Calculated properties

r²SCAN+rVV10 predicts that tetrakis(dimethylamido)hafnium adsorbed on bare cubic TaN(100), distorted (1.54 nm² cell) (remark: not checked against measurements; a structure isn't fully relaxed; includes a rearrangement of the surface; the ideal slab's distortion is peculiar to this cell) has a molecular adsorption energy (negative if bound) of -4.35 eV.

transition-state theory on rev-vdW-DF2//r²SCAN+rVV10 gives tetrakis(dimethylamido)hafnium adsorbed on a full inhibitor layer of (dimethylamino)trimethylsilane (bound by SiMe3(NMe2) → SiC5H14N* + H*; 2.7 per nm²), less one molecule per cell, on CoSi<sub>2</sub>(111) (bare, Si-Co-Si termination) (1.10 nm² cell) (remark: not checked against measurements; with estimated vibrations) a Arrhenius activation energy of molecular desorption (250 °C) of 0.98 eV, a log10 of the rate constant of molecular desorption in s⁻¹ (150 °C) of 7.4, a log10 of the rate constant of molecular desorption in s⁻¹ (250 °C) of 9.7 and a log10 of the rate constant of molecular desorption in s⁻¹ (350 °C) of 11.2.

r²SCAN+rVV10 predicts that the reaction [C4H9S]* + MoO2Cl2 → Cl* + [C4H9S]MoO2Cl at a full inhibitor layer of butanethiol (bound by BuSH + NH2* → C4H9S* + NH3; 3.4 per nm²) on silicon (100)-(2×1) surface in which every dimer carries one NH<sub>2</sub> group and one hydrogen atom (NH<sub>2</sub> always on the same side of the row) (1.18 nm² cell) (remark: not checked against measurements) has a reaction energy (from the separated reactants to the adsorbed products) of -0.53 eV and a reaction energy (from the separated reactants to the separated products) of 0.22 eV.

transition-state theory on ωB97M-V//r²SCAN+rVV10 predicts that the reaction O-H* + Ru(EtCp)2 → O-Ru(EtCp)* + EtCpH (Ru(EtCp)2 = bis(ethylcyclopentadienyl)ruthenium) at a full inhibitor layer of tris(dimethylamino)(methyl)silane (bound by SiMe(NMe2)3 + H* → SiC5H15N2* + C2H7N; 1.4 per nm²) on amorphous SiO2 with 4.1 OH per nm² (1.45 nm² cell, gas at 10 Pa) (remark: not checked against measurements; one patch of a glass that a learned potential made; the slab has a lower form; with estimated vibrations) has a log10 of the net rate per site in s⁻¹, ignoring competing reactions (150 °C) of -24.4 and a log10 of the net rate per site in s⁻¹, ignoring competing reactions (250 °C) of -20.4.

HSE06-D3(BJ)//r²SCAN+rVV10 gives MoF6 adsorbed on Cl- and NH-capped β-Si<sub>3</sub>N<sub>4</sub>(0001) (6.0 and 6.0 sites/nm², respectively) (1.50 nm² cell) (remark: not checked against measurements) a molecular adsorption energy (negative if bound) of -0.28 eV.

transition-state theory on r²SCAN+rVV10 predicts that bis(ethylcyclopentadienyl)ruthenium adsorbed on a full inhibitor layer of butanethiol (bound by BuSH → C4H9S* + ½ H2; 6.1 per nm²) on bare (110) face of tungsten (1.48 nm² cell, gas at 10 Pa) (remark: not checked against measurements; with estimated vibrations) has a log10 of the equilibrium fractional coverage by the intact molecule, ignoring reactions (250 °C) of -10.8.

transition-state theory on rev-vdW-DF2//r²SCAN+rVV10 gives the reaction HfCp2Me2 → C12H15Hf* + H* (by C-H scission; HfCp2Me2 = bis(cyclopentadienyl)dimethylhafnium) at a full inhibitor layer of bis(dimethylamino)dimethylsilane (bound by SiMe2(NMe2)2 → SiC6H17N2* + ½ H2; 1.9 per nm²), less one molecule per cell, on bare (0001) face of ruthenium (1.57 nm² cell, gas at 10 Pa) (remark: not checked against measurements; assumes that the H is carried off; with estimated vibrations) a log10 of the net rate per site in s⁻¹, ignoring competing reactions (150 °C) of 4.1, a log10 of the net rate per site in s⁻¹, ignoring competing reactions (250 °C) of 4.1 and a log10 of the net rate per site in s⁻¹, ignoring competing reactions (350 °C) of 3.8.

transition-state theory on r²SCAN+rVV10 predicts that RuO4 adsorbed on a full inhibitor layer of isopropanol (bound by iPrOH → C3H7O* + ½ H2; 3.4 per nm²) on bare (111) face of copper (1.48 nm² cell, gas at 10 Pa) (remark: not checked against measurements; the inhibitors move aside, over an unknown barrier; with estimated vibrations) has a log10 of the equilibrium fractional coverage by the intact molecule, ignoring reactions (250 °C) of 0.0.

transition-state theory on optB88-vdW//r²SCAN+rVV10 predicts that the reaction Ru(acac)2* + H2 → RuH(acac)* + Hacac on amorphous WO3 with 4.1 OH per nm² (a model of tungsten's native oxide), carrying the product of O-H* + Ru(acac)3 → O-Ru(acac)2* + Hacac (1.46 nm² cell, gas at 10 Pa) (remark: not checked against measurements; an approximate top, which may be no true saddle; an unconfirmed saddle; one patch of a glass that a learned potential made; the precursor's own reaction is doubtful; with estimated vibrations) has a log10 of the net rate per site in s⁻¹, ignoring competing reactions (150 °C) of -13.6, a log10 of the net rate per site in s⁻¹, ignoring competing reactions (250 °C) of -10.4, a log10 of the net rate per site in s⁻¹, ignoring competing reactions (350 °C) of -8.2 and a log10 of the net rate per site in s⁻¹, ignoring competing reactions (450 °C) of -6.6.

transition-state theory on optB88-vdW//r²SCAN+rVV10 predicts that the reaction Ru(chd)(CO)2* + H2 → Ru(chd)(CO)2(H2) (which leaves the surface) on TiN(111), with a full layer of O in the places of the next N, and H on one O in three, carrying the product of Ru(chd)(CO)3 → Ru(chd)(CO)2* + CO (0.93 nm² cell, gas at 10 Pa) (remark: not checked against measurements) has a log10 of the net rate per site in s⁻¹, ignoring competing reactions (150 °C) of -1.7, a log10 of the net rate per site in s⁻¹, ignoring competing reactions (250 °C) of -0.5, a log10 of the net rate per site in s⁻¹, ignoring competing reactions (350 °C) of 0.2 and a log10 of the net rate per site in s⁻¹, ignoring competing reactions (450 °C) of 0.7.

rev-vdW-DF2//r²SCAN+rVV10 predicts that the reaction O-H* + MoCl5 → O-MoCl4* + HCl at a full inhibitor layer of butanethiol (bound by BuSH + OH* → C4H9S* + H2O; 5.8 per nm²), less one molecule per cell, on hydroxylated hexagonal La<sub>2</sub>O<sub>3</sub>(0001) slab with a surface OH concentration of 10.0 nm⁻² (1.20 nm² cell) (remark: not checked against measurements; the slab has a lower form; the surface has many forms, and lower ones may exist) has a reaction energy (from the separated reactants to the separated products) of -0.27 eV.

r²SCAN+rVV10 gives the reaction C2H3O2* + H2O → AcOH + OH* at a full inhibitor layer of acetic acid (bound by AcOH + OH* → C2H3O2* + H2O; 3.8 per nm²) on disordered RuO2 layer on Ru(0001), with 3.8 OH per nm² (a model of ruthenium's native oxide) (1.57 nm² cell) (remark: its electronic state is in doubt; one patch of a glass that a learned potential made; other bonds change too) a H-O distance at the transition state (a bond that the reaction forms) of 1.12 Å, a O-H distance at the transition state (a bond that the reaction breaks) of 1.40 Å, a O-Ru distance at the transition state (a bond that the reaction breaks, shorter of two) of 2.15 Å, a O-Ru distance at the transition state (a bond that the reaction breaks, longer of two) of 2.96 Å and a lower bound on the transition state's imaginary frequency of 432 cm-1.